Computed values

r2SCAN + SOC gives holes in CdGaPS (R3m) a thermopower at 900 K for a doping level of 1e+18 cm⁻³ of 667 uV/K, a thermopower at 900 K for a doping level of 1e+19 cm⁻³ of 470 uV/K, a thermopower at 900 K for a doping level of 1e+20 cm⁻³ of 277 uV/K and a thermopower at 900 K for a doping level of 1e+21 cm⁻³ of 122 uV/K.
r2SCAN + SOC gives As2TeSe2 (No. 166) (remark: The undoped crystal's own electrons and holes change the coefficient by 10 μV/K or more up to 10¹⁹ per cm³ at 600 K and up to 10²⁰ at 900 K, and the second set's often at heavier doping and lower temperature too. Those values, of which some even have their sign reversed, hang on the gap, and on giving electrons and holes the same relaxation time. r2SCAN usually makes a gap too narrow. HSE06 gives these bands a gap of 0.52 eV) an a-axis Seebeck coefficient αa (undoped, T = 300 K) of -345 uV/K, an a-axis Seebeck coefficient αa (undoped, T = 600 K) of -189 uV/K, an a-axis Seebeck coefficient αa (undoped, T = 900 K) of -135 uV/K, a Sc (undoped, 300 K) of -53 uV/K, a Sc (undoped, 600 K) of -28 uV/K and a Sc (undoped, 900 K) of -20 uV/K.